PBEsol on HSE06 geometries predicts that Si on Al's site next to Si on Al's site in alpha-Al2O3 (R-3c) (charge -1, spin 1/2, about C3 symmetry, nucleus: Al with 6 O at 1.84 to 2.01 Å, 4.37 Å from the atom with the most spin, mean of 3 alike) (remark: this charge is never the stable one; the isotropic part lacks core polarization) has an isotropic component of the aluminum-27 hyperfine interaction of 12.1 MHz and a ²⁷Al anisotropic hyperfine constant b (A∥ = a + 2b) of 0.69 MHz. r2SCAN on HSE06 geometries gives the V$_{\mathrm{Al}}$–Mg$_{\mathrm{Al}}$ center in AlN (charge 0, spin 1, about Cs symmetry, nucleus: Al with 4 N at 1.83 to 1.89 Å, 1.89 Å from the atom with the most spin, mean of 2 alike) (remark: the ground state is unsure; may be spin-contaminated; the isotropic part lacks core polarization) an isotropic component of the aluminum-27 hyperfine interaction of -14.2 MHz and a ²⁷Al anisotropic hyperfine constant b (A∥ = a + 2b) of 0.51 MHz.